{"formula": "one H2S molecule on unsupported monolayer h-BN containing a four-vacancy cluster (one N site and its three first neighbors) with substitutional O at its 6 edge sites", "xc": "transition-state theory on rev-vdW-DF2 on r2SCAN+rVV10 geometries", "remark": "not checked against measurements; rough, by a factor of ten or more; no tunnelling", "per-pore rate of crossing the membrane barrier as log₁₀(r/s⁻¹), from the free gas at 25 °C and 1 bar": -34.6, "per-pore rate of crossing the membrane barrier as log₁₀(r/s⁻¹), from the free gas at 400 °C and 1 bar": -12.9}
{"formula": "single CO molecule on freestanding graphene with a pore formed by removing two fused rings (ten carbons) and capping each of the 8 edge atoms with one H", "xc": "transition-state theory on rev-vdW-DF2 on r2SCAN+rVV10 geometries", "remark": "not checked against measurements; rough, by a factor of ten or more; no tunnelling", "per-pore rate of crossing the membrane barrier as log₁₀(r/s⁻¹), from the free gas at 25 °C and 1 bar": 2.4, "per-pore rate of crossing the membrane barrier as log₁₀(r/s⁻¹), from the free gas at 400 °C and 1 bar": 4.5}